DFT results

r2SCAN gives the (101) TaNb2O6 surface (#136) (8.6 Å thick film) an average DOS within approximately ±0.2 eV of the Fermi level of 0.379 states/eV per atom.

r2SCAN predicts that the (11-20) surface of GdTlSe2 (R-3m) (4.1 Å film) has a VBM depth below vacuum of 5.36 eV.

HSE12 predicts that the (11-20) surface of NbRuGe (P-6m2) (10.6 Å film) has an average DOS within approximately ±0.2 eV of the Fermi level of 0.506 states/eV per atom.

r2SCAN gives Ba2SrFeO6 (#87) (remark: doubtful: the cell is unstable against strain in DFT) a B_0 of 112 GPa.

r2SCAN gives an antimony atom occupying a vanadium lattice site (Sb_V) in shcherbinaite (V2O5) (site fraction 1/8) (remark: doubtful) a substitution energy of 4.89 eV.

PBEsol gives neutral antimony on the calcium site (Sb_Ca) in Ca2Pd3Sb2 (#12) (28-atom supercell, elemental reference states) an energy of formation of 1.56 eV.

PBEsol predicts that Zr2Ti2CrN5 (I4/mmm) (remark: without LO-TO splitting) has a highest optical phonon frequency at Γ of 658 cm⁻¹.

PBEsol predicts that a silicon atom occupying an aluminum lattice site (Si_Al) in beta-Mn-type Mo3Al2C (site fraction 1/8) has an average DOS within approximately ±0.4 eV of the Fermi level of 0.624 states/eV per atom.

PBEsol+DMFT gives a chlorine atom occupying an oxygen lattice site (Cl_O) (3-fold site) in MgNi4O8 (#166) (site fraction 1/16) (remark: not the ground state) a long-time d-shell moment in the paramagnet (maximum over sites) of 1.825 μ_B and a highest instantaneous on-site magnetic moment of the d electrons of 1.877 μ_B.

HSE12 gives the (11-20) Ag4CuIn surface (#156) (5.9 Å thick film) a calculated band gap of 0.00 eV.

PBEsol predicts that Lu6In2O (#225) has a formation energy of -0.88 eV/atom.

BEEF-vdW gives Mg3RhGa2 (#71) (remark: doubtful: it includes the strain energy of another functional's geometry) a formation energy of -0.32 eV/atom.

r2SCAN gives a neutral silicon vacancy (V_Si) (site 2 of 3) in La2Au3AgSi4 (#115) (cell size N_atoms = 30) an average outward relaxation of the first-neighbor shell around the defect of 0.049 Å and a greatest distance moved by any host atom of 0.110 Å.

r2SCAN+D3(BJ) gives Ge substituting for Sb in Nb2CSb (R-3m) (1 in 13) (remark: doubtful) a substitution energy of 0.14 eV.

PBEsol predicts that Cd3HgS2SeTe (Amm2) has a mixing enthalpy with respect to Amm2 Cd4S2SeTe and Amm2 Hg4S2SeTe of 9.025 meV per atom.

HSE06 gives the (11-20) surface of LiUO3 (R3c) (5.4 Å film) a VBM depth below vacuum of 5.60 eV.